Computed values

a shorted capacitor of wurtzite Ga0.67Sc0.33N (0001) between Zr-ended ZrB2(0001) electrodes, 8 cation planes thick, ordered alloy with zigzag chains of the rarer cation, AlB2-type ZrB2 strained to fit the film, single domain, at the interface that the polarization points away from by r²SCAN+rVV10 (remark: not checked against measurements; an interface reacted) -> areal density of Sc(film)–Zr(electrode) contacts 10.6 per nm², shortest contact distance between film Sc and electrode Zr atoms 3.10 Å, average Sc–Zr contact length (Sc in the film, Zr in the electrode) 3.11 Å